Simulation summary

Rb4HICl2 (Cmmm); MACE-MPA-0 (machine-learned potential) (remark: doubtful: the cell and its end members may not have kept one structure); energy of mixing ΔE_mix (reference states: Rb4HCl3 and Rb4HI3, both in space group Cmmm) 8.165 meV/atom